formula  space group  theory  remark  result
In₂Rh  Fm3̄m, No. 225  BEEF-vdW  without LO-TO splitting  highest phonon wavenumber at q = 0 (without LO–TO splitting) 147 cm-1
GaHf₄Rh  P4/mmm, No. 123  DFT-HSE06  -  cell volume per atom 19.3 Å³ per atom
Ca2CuNiGe2  P-4m2  HISS  -  DOS within ~0.2 eV of E_F 0.379 states/eV per atom; shear modulus (VRH average) 39.76 GPa; E_VRH 98.36 GPa; elastic constant C11 143.3 GPa; elastic constant C12 18.60 GPa; elastic constant C13 36.82 GPa
Ca₃GeO₅  P4̄3m, No. 215  DFT-HSE06  -  cell volume per atom 14.4 Å³ per atom
Cu₂MgSc₃  P4/mmm, No. 123  HISS+SOC  -  cell volume per atom 19.6 Å³ per atom
Fe₂O₆Sr  P3̄1m, No. 162  PBEsol+U+SOC  not the ground state  electron effective mass 1.42 m₀
F₆SrZr  Cmme, No. 67  r2SCAN+D3(BJ)  -  lowest optical-branch frequency at the BZ center (negative for an imaginary mode) -33.03 cm-1; orientationally averaged electronic relative permittivity ε_r,∞ 2.401; long-wavelength refractive index n_∞ averaged over polarisation directions 1.549
PSrZn  C2/m, No. 12  PBEsol+D3(BJ)  -  formation energy from the elements -0.78 eV per atom